Computed values

At the r²SCAN level, CrMn2Al (No. 123) (remark: doubtful) shows an average DOS within approximately ±0.4 eV of the Fermi level of 0.652 states/eV per atom, a spin polarization around the Fermi energy of -32.74 % and a largest atomic spin magnetic moment of 3.714 Bohr magnetons.
At the r²SCAN+D3(BJ) level, neutral Te on the Ti site (Te(Ti)) in ZrTiSe3Te (No. 156) (54-atom simulation cell) shows an average DOS within approximately ±0.4 eV of the Fermi level of 0.248 states/eV per atom.
At the HSE06+D3(BJ) level, Ta4Se7S (Cm) shows an average DOS within approximately ±0.4 eV of the Fermi level of 0.382 states/eV per atom and an energy of mixing ΔE_mix (reference states: TaS2 and TaSe2, both in space group R-3m) of 0.959 meV atom⁻¹.
At the HSE03 level, Pb substituting for Si in MnFe2Si (Fm-3m) (1 in 8) (remark: doubtful: the result may owe much to the strain of another method's geometry) shows an average DOS within approximately ±0.4 eV of the Fermi level of 0.509 states/eV per atom, a spin polarization around the Fermi energy of -43.46 %, a total spin moment per cell of 66.12 Bohr magnetons and a largest atomic spin magnetic moment of 3.452 Bohr magnetons.
According to HSE, neutral Cu on the Ag site (Cu(Ag)) (site 1 of 3) in Ag3CuIn8 (No. 89) (24-atom simulation cell) has an average DOS within approximately ±0.4 eV of the Fermi level of 0.332 states/eV per atom.
According to optB88-vdW, an Ag-on-Pd substitution (Ag(Pd)) in Ca2PtPdSn4 (No. 38) (1/4 substitution) has an average DOS within approximately ±0.4 eV of the Fermi level of 0.350 states/eV per atom.
According to r²SCAN, a W-on-Nb substitution (W(Nb)) in NiAs-type NbS (No. 194) (1/24 substitution) has an average DOS within approximately ±0.4 eV of the Fermi level of 0.605 states/eV per atom.
At the SCAN+rVV10 level, Ir2Ag3PtNi2Al8 (No. 38) shows an average DOS within approximately ±0.4 eV of the Fermi level of 0.295 states/eV per atom.
According to DFT-LDA, neutral Ge on the Nb site (Ge(Nb)) in CrSi2-type NbGe2 (27-atom simulation cell) has an average DOS within approximately ±0.4 eV of the Fermi level of 0.374 states/eV per atom.
At the r²SCAN+D3(BJ) level, In4Sn4Bi3Sb (No. 215) (remark: doubtful) shows an average DOS within approximately ±0.4 eV of the Fermi level of 0.311 states/eV per atom.
At the SG4 level, neutral Al on the Mn site (Al(Mn)) in CaMn4Al8 (No. 139) (26-atom simulation cell) (remark: not the ground state; doubtful) shows an average DOS within approximately ±0.4 eV of the Fermi level of 0.661 states/eV per atom.
At the mBEEF level, a Zr-on-Sc substitution (Zr(Sc)) (8-fold site) in Sc3PtNi2 (No. 123) (1/12 substitution) shows an average DOS within approximately ±0.4 eV of the Fermi level of 0.645 states/eV per atom.
At the r²SCAN+D3(BJ)-ATM level, HfWSi2C4 (P3m1) shows an average DOS within approximately ±0.4 eV of the Fermi level of 0.329 states/eV per atom.
According to HSE, Mg4FePt5Pd4 (Cc) (far pair) has an average DOS within approximately ±0.4 eV of the Fermi level of 0.328 states/eV per atom, a spin polarization around the Fermi energy of -9.50 %, a total spin moment per cell of 7.912 Bohr magnetons and a largest atomic spin magnetic moment of 3.584 Bohr magnetons.
According to GGA-PBEsol, SrMg2Au (No. 63) has an average DOS within approximately ±0.4 eV of the Fermi level of 0.537 states/eV per atom.
At the HSE06+D3(BJ) level, a Bi-on-Se substitution (Bi(Se)) (site 4 of 4) in 4H-NbSe2 (No. 187) (1/24 substitution) (remark: doubtful: the average over energy may be far from the value at the Fermi level itself, and can even change the other way) shows an average DOS within approximately ±0.4 eV of the Fermi level of 0.551 states/eV per atom.